Simulation summary

Formula & Case & Method & Remark & Result \\
\hline
aqueous cleavage of the Si-O bond of Si-OH at a bridgehead of the cage Si(OSiH2O)3SiH (a cluster model of SiO2) by water (helped by H3PO4) & 3 added explicit waters, c(etchant) = 1 mol/L, along the associative path & ωB97M-V/SMD//B3LYP-D4 & this method missed its lab check & E_elec(RC) rel. to isolated reactants -50.0 kJ/mol; electronic energy of the Si–O bond-forming first transition state with respect to the separated reactants -4.1 kJ/mol; electronic energy of the intermediate (IM, adduct) relative to the separated-reactant asymptote -19.2 kJ/mol; E_elec of transition state TS2 (Si–O cleavage with 2-fold H transfer) relative to the sum of the isolated reactant energies 14.2 kJ/mol; ΔEel(separated reactants → product complex) -34.4 kJ/mol \\
non-crystalline In-Zn oxide of metal composition In:Zn = 1:2 & H atom (neighbours Zn at 1.68 Å (which has 3 O), In at 1.87 Å (4 O), Zn at 1.97 Å (4 O); nearest O at 2.46 and 2.52 Å) at an O vacancy holding one H (charge +1; as H on metal; the missing O was bonded to 1 In and 3 Zn; nearest metals Zn at 1.7 Å, In at 1.9 Å, Zn at 2.2 Å, Zn at 2.7 Å and In at 3.3 Å) & r²SCAN & such values missed their lab check, which had only other elements; a learned potential made the glass; the sign means little, as η is near 1 & C_Q(²H) 0.050 MHz; EFG asymmetry parameter η 0.98 \\
reaction 1/2 Al(CH3)3(g) + NiCl2(g) → Ni(s) + 1/2 Al(CH3)Cl2(g) + CH3Cl(g) & - & optB88-vdW//rev-vdW-DF2 & this method missed its lab check, putting depositions too far uphill & electronic energy of reaction -2.25 eV; Gibbs free energy change at 200 °C for gaseous reactants and products each at 1 bar -1.99 eV; Gibbs free energy change at 300 °C for gaseous reactants and products each at 1 bar -1.94 eV; Gibbs free energy change at 400 °C for gaseous reactants and products each at 1 bar -1.89 eV \\
Be/Zr co-substituted wurtzite GaN with cation-site fractions of 25% Be and 25% Zr & unstressed single-domain crystal, disorder represented by a single Ga24Be12Zr12N48 quasirandom cell & LDA & not checked against measurements & elastic constant C11 267 GPa; elastic constant C12 140 GPa; elastic constant C13 123 GPa; elastic constant C33 263 GPa; elastic constant C44 83 GPa \\
gas-phase conversion of TiBr2Cl2 to TiBrCl3 via protonolysis by HCl with release of HBr & - & r²SCAN-D4//ωB97X-D3(BJ) & the same calculation in ωB97M-V missed its lab check on transition metals' reaction enthalpies & ΔH_rxn at 298 K -0.1 kJ/mol \\
aqueous cleavage of the Ga-O bond of Ga(OH)2(H2O)-OSn(OH)3 (a cluster model of an oxide of In, Ga, Zn or Sn, such as IGZO or ITO) by HF2⁻ & 3 extra explicit H2O, [etchant] = 1 M, incoming ligand coordinates to the metal first & ωB97M-V/SMD//B3LYP-D4 & this method missed its lab check; the metal has fewer neighbors than in many solids, so may react far more easily than its film; the metal may hold too few waters; ωB97M-V's barriers on metals are below measured ones; forms with a further bridge, which can be much lower, were left out & gas-phase electronic component of the free-energy barrier at 25 °C -4.4 kJ/mol; continuum solvation correction ΔΔG_solv to the free-energy barrier at 25 °C 39.7 kJ/mol; zero-point energy contribution to the Gibbs free energy of activation at 25 °C 2.7 kJ/mol; thermal contribution to the activation enthalpy (excluding zero-point energy) at 25 °C -0.5 kJ/mol; −TΔS contribution to ΔG‡ at 25 °C -1.0 kJ/mol \\
amorphous In-Ga-Zn oxide (In:Ga:Zn = 1:4:1) & O atom (bonded to 1 In and 2 Ga; 3.19 Å from the defect) at interstitial H (charge -1; as a hydroxyl; nearest metals Ga at 2.5 Å, Ga at 2.5 Å, Ga at 2.7 Å, Ga at 2.9 Å and Zn at 2.9 Å) & r²SCAN & such values missed their lab check; a learned potential made the glass; metals trap two of the electrons, and in HSE06 such forms are almost never as stable as charge +1; includes a lasting rearrangement of the glass & C_Q(¹⁷O) 5.33 MHz; EFG asymmetry parameter η 0.60 \\
fluorinated bixbyite-type In2O3(111) with 3.4 F atoms/nm² in bridge sites & F atom (in F5Mo; bonded to Mo; one of 3 alike) of reacted MoF6 (split into F5MoO (with O from the slab, on In) and F (on In)), surface coverage 0.56 nm⁻² & r²SCAN+rVV10 & other products may be lower & F-Mo bond distance 1.83 Å; z coordinate relative to the highest non-hydrogen atom of the slab without adsorbate 3.0 Å \\
t-phase HfO2 (space group P42/nmc) with 3.12 cation% Al and 3.12 cation% V & unstressed, disorder represented by a single Hf30AlVO64 quasirandom cell & HSE06 on r²SCAN+rVV10 geometries & the same calculation in r2SCAN+rVV10 missed its lab check; the tetragonal cell is distorted, and is tetragonal only on average & energy above the polar orthorhombic phase (Pca2_1) 21.0 meV per formula unit \\
one Ar atom on free-standing monolayer 1H-MoSe2 with one Se vacancy in the upper face & - & HSE06-D3(BJ) on r²SCAN+rVV10 geometries & r2SCAN+rVV10 missed its lab check on the few such cases measured & physisorption energy on the upper side, negative if bound -0.197 eV; adsorption energy (in its physisorption well on the way out below, negative if bound) -0.130 eV \\
corundum (aluminum(III) oxide) & hafnium atom occupying an aluminum lattice site neighboring a hafnium atom occupying an aluminum lattice site, lowest formation energy configuration for each q & HSE & the spin is unsure; the supercell may bias an open shell's anisotropy; not checked against measurements & lowest eigenvalue of the elastic dipole tensor in charge state 0 (positive for lattice expansion) 29.3 eV; P2 (q = 0), elastic dipole tensor eigenvalue with P1 ≤ P2 ≤ P3 (positive for expansion) 35.8 eV; elastic dipole tensor, max. principal value (q = 0, > 0 for expansion) 47.0 eV \\
Si-doped GaP (F-43m, 6.25% of Ga sites substituted, 1.5×10²¹ cm⁻³) & periodic charge-neutral doping, pristine r2SCAN lattice constants, SOC not included & LAK on r²SCAN geometries & not checked against measurements & Fermi energy referenced to the CBM (RBA, dopant-free host, same electron density) 0.308 eV; rigid-band DOS at EF of the host at the same n-type carrier concentration 9.9e+21 per eV per cm³ \\
In-Ga-Zn oxide (amorphous, 2:1:3 metal atomic ratio) & Zn atom (bonded to 4 O; 3.12 Å from the defect) at an O vacancy holding one H (charge -1; as H on metal; the missing O was bonded to 3 In and 1 Zn; nearest metals In at 2.0 Å, In at 2.1 Å, Zn at 2.4 Å, Zn at 3.2 Å and Zn at 3.2 Å) & r²SCAN & such values missed their lab check; a learned potential made the glass; it may ionize in a larger cell; metals trap two of the electrons, and in HSE06 such forms are almost never as stable as charge +1; includes a lasting rearrangement of the glass & QCC C_Q for Zn-67 13.2 MHz; EFG asymmetry parameter η 0.86 \\
bare wurtzite ZnO(10-10) surface & surface Zn atom (bonded to H and 3 O; 0.3 Å above the adsorbate-free surface's top heavy atom) beside reacted GeH4 (split into GeH3 (on O) and H (on Zn)), surface coverage 0.75 nm⁻² & r²SCAN+rVV10 & other products may be lower & Zn-H bond distance 1.55 Å; shortest Zn–O bond 1.99 Å; maximum Zn–O bond length 2.20 Å \\
Nb(110) with 3.3×10¹⁴ F/cm² on its terrace & etch step *NbF + *F → NbF2(g) (the Nb is an adatom, and takes F from the terrace), in-plane supercell area: 1.23 nm2 & RPBE//r²SCAN+rVV10 & not checked against measurements; a higher saddle may lie on the way & activation energy 0.33 eV; reverse reaction barrier with the products still adsorbed 0.82 eV \\
rhombohedral barium metatitanate & sodium atom occupying a titanium lattice site & r²SCAN & - & no. of unpaired e⁻ (charge 0) 1; no. of unpaired e⁻ (charge -1) 0.0; no. of unpaired e⁻ (charge -3) 0.0; local magnetic moment on the Na atom in charge state 0, within its PAW sphere 0.00 Bohr magnetons \\